Simulation summary

cubic boron nitride (#216), Cu at the B position, charge +1, spin 3/2, about Td symmetry, nucleus: Cu with 4 N at 1.80 Å, part of the defect and with the most spin by HSE06 (remark: not checked against measurements) => ⁶³Cu quadrupole coupling constant C_Q 0.00 MHz